First-principles data

HSE06 on r2SCAN geometries run on SiC [P63mc], C vacancy at the Si core of the basal 90° Shockley partial, 4H polytype, Burgers vector 1/3⟨1-100⟩, line along ⟨11-20⟩, glide plane (0001), core structure: glide set, with the double-period reconstruction, one defect per 12.3 Å of line (remark: the same calculation in r2SCAN missed its lab check in Si) finished: defect–dislocation interaction energy, attraction counted as positive, Fermi energy 0.6 eV above the valence band edge = 1.39 eV, defect–dislocation interaction energy, attraction counted as positive, Fermi energy 2.91 eV above the valence band edge = 3.00 eV